formula & symmetry & system & theory & remark & ³³S HFC tensor principal component (smallest in magnitude) [MHz] & sulfur-33 hyperfine interaction principal value of second-largest magnitude [MHz] & sulfur-33 hyperfine interaction principal value of greatest magnitude [MHz] \\
\hline
carbon (C) & Fd$\bar{3}$m & O-S pair (OC–SC), charge +1, spin 1/2, about Cs symmetry, nucleus: S with 3 C at 1.68 to 1.72 Å, part of the defect, 2.71 Å from the atom with the most spin & HSE06 & the isotropic part lacks core polarization & 23.0 & 25.0 & 30.4 \\